According to PBE+D2, the (100) surface of NaNO2 in Imm2 (8.9 Å film) has an electron affinity (EA) of 3.11 eV.
According to DFT (PBE), the (100) surface of HfGeO4 in Cmmm (9.8 Å film) has a specific surface energy of 0.91 J m⁻².